Calculated properties

At the r²SCAN level, Ag₂Cl₅FTc (I4mm) shows a computed band-gap energy of 0.00 eV.
At the rev-vdW-DF2 level, Al₂GeMgO₆ (P3̄m1) (-0.8% biaxial strain in the (0001) plane) shows an E_strained − E_unstrained of 1.755 meV atom⁻¹ and an average in-plane stress (tensile positive) of -3.072 GPa.